formula; space group; theory; average volume per atom [Å³/atom]
MnB2O4; Ama2; r2SCAN+U; 8.4
CsRbPb2F6; Pmc21; r2SCAN+rVV10; 20.3